DFT results

Q: What does LDA give for a (10-10)-oriented film of TiPdIn (approximately 8 Å thick)?
A: The work function is 5.07 eV.

Q: What does r2SCAN+SOC give for the (10-11) surface of Ir4Rh in R-3m (7.0 Å film)?
A: The work function is 5.24 eV.

Q: What does vdW-DF3-opt2 give for the (11-20) hexagonal Sc4InSnC2 surface in P-6m2, #187 (8.3 Å thick film)?
A: The work function is 3.41 eV.

Q: What does SCAN+rVV10 give for a nanosheet of Ge18S18AsSe17 (remark: doubtful)?
A: The work function is 4.01 eV.

Q: What does HISS give for the (110) tetragonal CrRh surface in P4/mmm, #123 (9.2 Å thick film)?
A: The work function is 4.42 eV.

Task: estimate the r2SCAN result for the (010) orthorhombic Ir2NiCu2Al5 surface in Amm2, #38 (4.2 Å thick film).
Answer: work function 4.87 eV

Task: estimate the r2SCAN+SOC result for the (110) tetragonal MnAgAl2 surface in P4/mmm, #123 (3.9 Å thick film).
Answer: work function 4.28 eV

Task: estimate the r2SCAN result for the (10-10) trigonal Fe3Co2Pt surface in P-3m1, #164 (3.5 Å thick film).
Answer: work function 3.97 eV

Task: estimate the v2-sregTM result for the (001) tetragonal Au2Al surface in I4_1/amd, #141 (22.8 Å thick film) (remark: doubtful).
Answer: work function 4.61 eV

Task: estimate the WC result for the (100) tetragonal Pd7GaAs2 surface in I4/mmm, #139 (3.9 Å thick film).
Answer: work function 4.64 eV

Q: What does LDA give for the (11-20) hexagonal Be2Hf surface in P6/mmm, #191 (9.4 Å thick film)?
A: The work function is 4.40 eV.

Q: What does HSE06 give for the (110) monoclinic Pt2ZnSi2 surface in C2/m, #12 (4.1 Å thick film)?
A: The work function is 4.68 eV.